Calculated properties

compound; symmetry; case; theory; remark; work function [eV]; experiment
Mg8Bi; I4/mmm; (101) surface, 12.1 Å film; optB86b-vdW; -; 3.64; -
V-W-Cr compound VW₂Cr₃; P4/mmm; (110) slab, 4.2 Å slab; vdW-DF-cx; -; 4.51; -
hafnium titanium carbide (HfTi₄C₅); C2/m; (110) slab, 8.8 Å slab; HSE06; -; 3.97; -
Ti-Ni-Ag compound TiNiAg; I4mm; (110) slab, 8.9 Å slab; r²SCAN; -; 4.47; -
molybdenum carbide (Mo₂C); R3̄m; (112̄0) slab, 8.9 Å slab; HISS; -; 3.97; Mo2C (phase not stated): work function 4.74 eV
Ti3Ir2NiInAl2; Amm2; (010) surface, 12.5 Å film; PBEsol; -; 4.39; -
Zn-Al compound ZnAl; P4/nmm; (100) slab, 4.2 Å slab; optB88-vdW; -; 4.35; -
molybdenum manganese aluminum carbide (Mo₃MnAl₂C₂); P3m1; (112̄0) slab, 7.4 Å slab; PBEsol; -; 4.08; -
Mo-Co-Pt compound MoCo₂Pt; I4̄m2; (100) slab, 7.3 Å slab; BLYP; -; 4.06; -
Pd8AuIn2; Immm; (001) surface, 18.0 Å film; r2SCAN+SOC; -; 4.75; -
Zr-Ta-Ir-Ga compound ZrTa₂Ir₂Ga₂; R3̄m; (101̄1) slab, 3.7 Å slab; HSE06; -; 4.61; -
Ba-Y-Pd-Ga compound BaYPd₂Ga₂; P3̄m1; (112̄0) slab, 9.0 Å slab; r²SCAN; -; 3.14; -
Rh-Co compound Rh₃Co₄; R3̄m; (112̄0) slab, 3.9 Å slab; GAM; -; 4.27; -
Ti-In compound Ti₈In; I4/mmm; (001) slab, 7.8 Å slab; HISS; -; 3.74; -
Ta-V-Fe compound Ta₆VFe; I4/mmm; (100) slab, 4.5 Å slab; PBEsol; -; 4.62; -
Ca-Au-In compound CaAu₂In₂; I4/mmm; (100) slab, 6.5 Å slab; rMS-RPBEl; -; 3.58; -
Ag₃SiTe₄(100) surface; I4̄2m; 6.2 Å slab; PBEsol; -; 4.84; -
Zr₃C₂N; -; film with its surfaces parallel to the (101̄0) planes, slab thickness ca. 8 Å, Miller indices {211} in the underlying cubic lattice, Si substitution at the outermost C positions; PBEsol; -; 4.35; -
Hf-Au compound Hf₂Au₃; -; film with its surfaces parallel to the (110) planes, ca. 7 Å thick, outermost gold exchanged for copper; HSE06; doubtful; 4.14; -
titanium nickel sulfide (Ti₃NiS₆); R3̄; (112̄0) slab, 8.6 Å slab; PBEsol; -; 5.48; -
GeRhTe₃; -; neutral V_Rh defect in a sheet, 30-atom simulation cell; PBEsol; doubtful: a missing or small moment may come from starting with too little spin, or none; 4.94; -
plutonium antimonide (PuSb); Fm3̄m; (001) slab, 12.3 Å slab; HSE06; -; 4.20; -
Pd-Ni-Zn compound PdNi₂Zn₃; -; film with its surfaces parallel to the (110) planes, ca. 8 Å thick, outermost nickel exchanged for copper; PBEsol; -; 4.72; -
TiTa2NbMo4; R-3m; (11-20) surface, 11.3 Å film; HSE12; -; 4.75; -
Zr-Au compound ZrAu; P4/mmm; (101) slab, 9.8 Å slab; LDA; -; 4.11; -
Ba₂RuO₂Se₂(010) surface; C2/m; 6.0 Å slab; PBEsol; -; 2.95; -
hafnium titanium nitride (HfTi₂N); Cmmm; (100) slab, 6.8 Å slab; r2SCAN+SOC; -; 4.16; -
V-W compound V₈W; I4/mmm; (101) slab, 5.7 Å slab; HSE06; -; 3.70; -
Fe-Co compound Fe₅Co; P3̄m1; (112̄0) slab, 7.9 Å slab; PBEsol; -; 4.96; -
Ba-Pt-Ga compound BaPtGa; P4/nmm; (100) slab, 11.6 Å slab; PBEsol; -; 2.84; -
hafnium molybdenum silicide (HfMoSi₄); P4/mmm; (110) slab, 4.5 Å slab; TM; -; 4.16; -
CoPt4Cu5; P-1; (100) surface, 8.5 Å film; r2SCAN+rVV10; -; 5.01; -